First-principles data

When CuPtF6 (Cc) is calculated with r2SCAN, the average on-site harmonic force constant for copper is 201 N/m, the average on-site harmonic force constant for platinum is 797 N/m and the average on-site harmonic force constant for fluorine is 158 N/m.

We ran r2SCAN on Ag2In2TeSe3 (C2) and found that its valence band edge slope dE_v/dT at room temperature with fixed lattice parameters is -0.10 meV/K, its zero-point shift ΔE_VBM without lattice expansion is 12 meV and its phonon-induced shift of the valence band top at room temperature in a fixed cell is -21 meV.